Computed values

compound  space group  system  theory  remark  result
amorphous oxide of Ga and Zn in the atomic ratio 5:1  -  Ga atom (bonded to 4 O; 2.90 Å from the defect) at an O vacancy (charge 0; the missing O was bonded to 3 Ga; nearest metals Ga at 1.5 Å, Ga at 1.5 Å, Ga at 2.4 Å, Ga at 2.9 Å and Ga at 3.3 Å)  r2SCAN  such values missed their lab check; a learned potential made the glass  C_Q(⁷¹Ga) 28.1 MHz; quadrupolar asymmetry parameter η_Q 0.31
gaseous MgH(OEt)  -  name: ethoxohydridomagnesium  binary-encounter-Bethe (BEB) theory on G0W0 levels//ωB97X-D3(BJ)  this method missed its lab check  maximum total electron ionization cross section σ_max 11.3 Å²
the reaction Rh(Me-amd)(CO)2* → Rh(Me-amd)(CO)* + CO* on Rh(111) precovered with 15.9 Zn per nm²  -  1.57 nm² cell, Me-amd: N,N'-dimethylacetamidinate  rev-vdW-DF2  the barrier may be too high, as the path starts above the reactants' lowest state  Rh-C separation at the saddle point for the dissociating bond 2.87 angstrom; absolute value of the transition-state imaginary frequency, frozen slab 61 cm^-1; q_Bader(ads) at the TS -0.68 e; ZPE(TS) − ZPE(reactant state) -0.05 eV
amorphous oxide of Ga and Zn in the atomic ratio 1:2  -  O atom (bonded to 1 Ga and 3 Zn; 3.61 Å from the defect) at interstitial H (charge +1; as a hydroxyl; nearest metals Zn at 2.4 Å, Zn at 2.5 Å, Ga at 2.6 Å, Zn at 2.7 Å and Ga at 3.4 Å)  r2SCAN  such values missed their lab check; a learned potential made the glass; includes a lasting rearrangement of the glass; the sign means little, as η is near 1  ¹⁷O quadrupole coupling C_Q (eQV_zz/h) 2.44 MHz; quadrupolar asymmetry parameter η_Q 0.96
monoclinic ZrO2  P21/c  La on Zr's site next to Nb on Zr's site, charge +1, spin 1/2, about C1 symmetry, nucleus: Zr with 7 O at 2.03 to 2.26 Å, 2.26 Å from the atom with the most spin  DD-PBE0 on HSE06 geometries  a lower, rearranged state exists  ⁹¹Zr quadrupole coupling constant C_Q -26.0 MHz; net unpaired spin inside the atomic Voronoi polyhedron -0.004 electrons
a shorted capacitor of tetragonal (P42/nmc) Hf0.5Zr0.5O2 (100) between O-ended IrO2(100) electrodes  -  8 cation planes thick, ordered alloy, clamped to the polar phase's lattice, pseudocubic indices, fourfold axis in the plane along the polar phase's long axis, rutile IrO2 strained to fit the film, abrupt single-domain model  r2SCAN+rVV10  not checked against measurements; an electrode reconstructed; the reference film became distorted at an interface  energy difference ΔE with respect to the equivalent polar-film capacitor -17 meV per formula unit; energy relative to the polar capacitor attributable to the two interfaces plus the field -0.77 J/m²
gaseous SiF3(OtBu)  -  name: (tert-butoxy)trifluorosilane  G0W0@ωB97X-D3(BJ)//ωB97X-D3(BJ)  -  BE of occupied level 13 (levels counted from the highest, degeneracies grouped) 17.3 eV; BE of occupied level 14 (levels counted from the highest, degeneracies grouped) 18.2 eV; BE of occupied level 15 (levels counted from the highest, degeneracies grouped) 19.4 eV
gaseous SiH(vinyl)  -  name: hydrido(vinyl)silicon  binary-encounter-Bethe (BEB) theory on G0W0 levels//ωB97X-D3(BJ)  not checked against measurements  ionization rate constant K_iz for Maxwellian electrons at T_e = 2 eV 5.1e-16 m³/s; ionization rate constant K_iz for Maxwellian electrons at T_e = 3 eV 3.3e-15 m³/s; ionization rate constant K_iz for Maxwellian electrons at T_e = 5 eV 1.8e-14 m³/s; ionization rate constant K_iz for Maxwellian electrons at T_e = 10 eV 8e-14 m³/s
CaAg2  Imma  -  r2SCAN  not checked against measurements  open-sheet share of the Fermi surface area 96 %; closed electron pocket share of the Fermi surface area 4 %
fluorinated α-Al2O3(0001) with 10.2×10¹⁴ F/cm²  -  reaction Al(en)* + 3 F* → Al vacancy + AlF3(en)(g) (en = ethylenediamine) at a top Al atom (originally bonded to 3 F and 3 O), on a reconstructed surface, cell area 1.37 nm²  rev-vdW-DF2//r2SCAN+rVV10  not checked against measurements; a state may be metastable; the surface has many rebuilt forms, and lower ones may exist  etch product desorption energy 5.24 eV
bare Ir(111)  -  reaction Ti(NMe2)4 → Ti(NMe2)3* + NMe2* (dissociative adsorption), 1.02 nm² cell  rev-vdW-DF2//r2SCAN+rVV10  not checked against measurements  adsorption energy prior to reaction, negative for binding -2.84 eV; product energy referenced to the separated reactants -2.73 eV; product energy referenced to the separated reactants, at the energetically preferred site found -3.12 eV
adsorbate-free W(110) surface  -  ordered monolayer of C6H6O (R-OH → RO* + ½ H2, R = phenyl), molecules packed at 3.54 per nm², 1 to a cell  r2SCAN+rVV10 on rev-vdW-DF2 geometries  not checked against measurements  average reaction energy per adsorbate (uncoated surface and gas as reference, negative = favourable) -2.01 eV; surface work function prior to functionalisation 5.01 eV
Si3H8/Si-terminated Mo3Si(110) with an Br precoverage of 7.4 nm⁻²  -  lateral cell area: 1.35 nm²  optB88-vdW//rev-vdW-DF2  a rough estimate, and no saddle  molecular penetration barrier of the covering layer, gas-phase reference 0.71 eV
TiC  Fm-3m  N migration by the interstitial mechanism, at rest N takes a site of C and pushes that atom out, under 1 bar of N2, as if the solution stayed dilute and no compound formed  PBEsol + harmonic transition-state theory on rescaled r2SCAN geometries and vibrations  not checked against measurements; the lowest interstitial has a host atom off its site, which may take a high barrier to reach; in the undisturbed crystal it would dissolve less, bind to vacancies much more strongly and perhaps move faster  base-10 logarithm of the permeability in atoms per meter per second at 100 °C -32.5; base-10 logarithm of the permeability in atoms per meter per second at 400 °C -10.0; base-10 logarithm of the permeability in atoms per meter per second at 800 °C 0.5
antipolar Pbca-HfO2 with 3.12% of the host cations replaced by strontium and 6.25% by tantalum  -  no applied stress, one SQS realization with cell contents Hf29Ta2SrO64  r2SCAN+rVV10  not checked against measurements  minimum pseudocubic lattice parameter 5.000 angstrom; intermediate-length cell edge in the pseudocubic setting 5.059 angstrom; largest pseudocubic lattice parameter 5.226 angstrom
gas-phase Ta(CH3O)5···Zn(C2H5)2 adduct formed prior to ligand exchange to Ta(C2H5)(CH3O)4 and Zn(C2H5)(CH3O)  -  spin-zero state  ωB97X-D3(BJ)  -  entropy relative to the separated reactants at 298 K and 1 bar -192.4 J/(mol K); Hirshfeld fragment charge (first reactant) 0.18 e
OH/H-terminated Si(100)-(2×1) (one of each per dimer, all OH on the same side of the dimer row)  -  N atom (in C12H31MoN4; bonded to C and Mo; one of 2 alike) of reacted Mo(NtBu)2(NMe2)2 (turned into C12H31MoN4 (with H from the slab, on O)), coverage 0.42 × 10¹⁴ cm⁻²  HSE06 ΔSCF on r2SCAN+rVV10 geometries  not checked against measurements; the surface is metastable, as it has a lower form; other products may be lower; less sure, as electrons probably drifted into a level that the hole pulls down  core-level N 1s binding-energy shift (relative to N bonded to C and Mo in gaseous Mo(NtBu)2(NMe2)2) -0.39 eV
a-InGaZnO (In:Ga:Zn = 2:1:2)  -  O atom (bonded to 3 In and 1 Ga; 2.37 Å from the defect) at an O vacancy holding one H (charge -1; as H on metal; the missing O was bonded to 2 In and 1 Ga; nearest metals Ga at 1.6 Å, In at 1.6 Å, In at 2.8 Å, Ga at 3.2 Å and Zn at 3.5 Å)  r2SCAN  not checked against measurements; a learned potential made the glass; it may ionize in a larger cell; metals trap two of the electrons, and in HSE06 such forms are almost never as stable as charge +1; without the cell's charged background, about 0.2 eV higher per unit of positive charge; with the core hole its sign may differ  initial-state ΔBE(O 1s) vs. the O mean in the defect-free film 0.01 eV; initial-state O 1s core-level shift (CLS) from the same atom's binding energy in the pristine structure 0.33 eV
amorphous oxide of In and Zn in the atomic ratio 2:1  -  O atom (bonded to 4 Zn at 1.91 to 1.99 Å), defect-free quenched configuration #4  LAK on r2SCAN geometries  such values missed their lab check; a learned potential made the glass  ¹⁷O quadrupole coupling C_Q (eQV_zz/h) -1.05 MHz
AlF3  -  recoiling F atom, α-AlF3 structure, bonded to 2 Al, 176-atom cell at 0 K  r2SCAN molecular dynamics  not checked against measurements  average displacement threshold energy for creating any lasting defect, over 6 random directions 31.7 eV; minimum E_d over 12 tried directions, any surviving damage 15.0 eV; mean TDE for producing a Frenkel pair of any atom, not only the struck one, over 6 random directions 31.7 eV; lowest threshold displacement energy for a Frenkel pair, not necessarily of the struck atom, of 12 directions tried 15.0 eV
amorphous form of Ga2O3  -  O atom (bonded to 3 Ga; 1.62 Å from the defect) at interstitial H (charge +1; as a hydroxyl; nearest metals Ga at 2.4 Å, Ga at 2.4 Å, Ga at 2.6 Å, Ga at 2.7 Å and Ga at 3.4 Å)  r2SCAN  such values missed their lab check; a learned potential made the glass  ¹⁷O quadrupole coupling C_Q (eQV_zz/h) -4.10 MHz; quadrupolar asymmetry parameter η_Q 0.84
4H-carborundum  -  Mg–Sc defect pair (Mg_Si–Sc_Si), 4H polytype, charge 0, spin 3/2, on the hexagonal site of Si and the quasi-cubic site of Si, about Cs symmetry, nucleus: Mg with 4 C at 2.08 to 2.12 Å, part of the defect, 2.08 Å from the atom with the most spin  PBEsol on HSE06 geometries  the ground state is unsure; the isotropic part lacks core polarization  ²⁵Mg isotropic hyperfine coupling constant 2.55 MHz; ²⁵Mg axial hyperfine parameter b (A∥ = a + 2b) 0.49 MHz
amorphous HfO2 on monolayer WS2  -  O vacancy (charge +2; 4.2 Å into the amorphous HfO2 from the interface; nearest its centre are O at 1.8 Å, Hf at 2.3 Å and O at 2.4 Å) in a stack  PBEsol on HSE06+D3(BJ) geometries  atoms' shifts narrowly missed their lab check; one small model of the interface  initial-state Hf 4f binding energy shift due to the defect, for a single atom 3.3 Å from the defect centre 0.27 eV; initial-state Hf 4f binding energy shift due to the defect, for a single atom 3.5 Å from the defect centre 0.21 eV; initial-state O 1s binding energy shift due to the defect, for a single atom 3.6 Å from the defect centre 0.20 eV
adsorbed CH2OH on Mo(110) with preadsorbed CO at 12.5 per nm²  -  lateral cell area: 1.12 nm²  rev-vdW-DF2  -  q_Bader(ads) -0.31 e; Δφ on adsorption 0.02 eV; top harmonic vibrational frequency of the adsorbed species 3327 cm^-1